First-principles data

compound  case  functional  shortest Ag-Ag distance within the cluster [Å]  shortest distance to a surface F atom [Å]  net Bader charge on the cluster [e]  net Hirshfeld spin moment on the cluster [μB]  adhesion energy against the free cluster frozen in this shape (positive if bound) [eV]
a 5-atom Ag cluster on α-cristobalite SiO2(101) with 4.9 F per nm²  lowest heaped or upright form  r2SCAN+rVV10  2.63  2.72  0.14  1.0  0.68